Q: What does a learned potential give for amorphous S-Ge-Si-Ga-Se (27 at.% Ge, 14 at.% Si, 7 at.% Ga and 6.8 at.% Se, balance S)?
A: The density is 3.085 g/cm³, the number density is 38.493 atoms/nm³ and the mean coordination is 2.991.

Task: estimate the r²SCAN+rVV10 result for amorphous Te-Se-As-Sb (24 at.% Se, 22 at.% As and 22 at.% Sb, balance Te) (remark: a learned potential made the glass).
Answer: density 5.39 g/cm³